Simulation summary

compound; symmetry; theory; result
trigonal RbNaUBr6; P-31c, no. 163; r2SCAN+U; "m*_DOS (electrons) 14 mₑ; effective DOS N_c (T = 300 K) 1.3e+21 cm⁻³; energy separation to the next conduction band of the same spin 0.00 eV; energy separation to the opposite-spin conduction band minimum 1.00 eV; effective hole mass 24 mₑ; valence-band density-of-states effective mass 14 mₑ"
NaGdSiS4; P21; DFT (r2SCAN); "m*_DOS (electrons) 37 mₑ; effective DOS N_c (T = 300 K) 5.6e+21 cm⁻³; energy separation to the next conduction band of the same spin 0.01 eV; effective hole mass 1.9 mₑ; valence-band density-of-states effective mass 3.5 mₑ; effective density of states for holes at room temperature 1.6e+20 cm⁻³"
Sr2SnTe3; Immm; r2SCAN+rVV10; "m*_DOS (electrons) 0.99 mₑ; effective DOS N_c (T = 300 K) 2.5e+19 cm⁻³; energy of the next conduction band above the lowest one 1.39 eV; effective hole mass 0.37 mₑ; valence-band density-of-states effective mass 2.8 mₑ; effective density of states for holes at room temperature 1.2e+20 cm⁻³"
tetragonal PmGdO2I2; P4mm, no. 99; r2SCAN+rVV10; "m*_DOS (electrons) 18 mₑ; effective DOS N_c (T = 300 K) 2e+21 cm⁻³; energy separation to the next conduction band of the same spin 0.02 eV; effective hole mass 0.86 mₑ; valence-band density-of-states effective mass 4.6 mₑ; effective density of states for holes at room temperature 2.5e+20 cm⁻³"
triclinic C27H28AsI2PPd; P1, no. 1; r2SCAN+rVV10; "m*_DOS (electrons) 9.9 mₑ; effective DOS N_c (T = 300 K) 7.8e+20 cm⁻³; energy of the next conduction band above the lowest one 0.70 eV; effective hole mass 5.8 mₑ; valence-band density-of-states effective mass 7.4 mₑ; effective density of states for holes at room temperature 5e+20 cm⁻³"
triclinic C16H13ClN2S; P-1, no. 2; r2SCAN+rVV10; "m*_DOS (electrons) 12 mₑ; effective DOS N_c (T = 300 K) 1e+21 cm⁻³; energy of the next conduction band above the lowest one 0.09 eV; effective hole mass 7.5 mₑ; valence-band density-of-states effective mass 5.5 mₑ; effective density of states for holes at room temperature 3.2e+20 cm⁻³"
triclinic Nd2Cu(SO4)2(TeO3)2; P-1, no. 2; DFT (r2SCAN); "m*_DOS (electrons) 19 mₑ; effective DOS N_c (T = 300 K) 2.1e+21 cm⁻³; energy separation to the next conduction band of the same spin 2.06 eV; valence-band density-of-states effective mass 18 mₑ; effective density of states for holes at room temperature 2e+21 cm⁻³; energy separation to the next valence band of the same spin 0.22 eV"
orthorhombic UO2Cl2; Pnma, no. 62; DFT (r2SCAN); "m*_DOS (electrons) 26 mₑ; effective DOS N_c (T = 300 K) 3.3e+21 cm⁻³; energy of the next conduction band above the lowest one 0.00 eV; effective hole mass 1.3 mₑ; valence-band density-of-states effective mass 2.0 mₑ; effective density of states for holes at room temperature 6.9e+19 cm⁻³"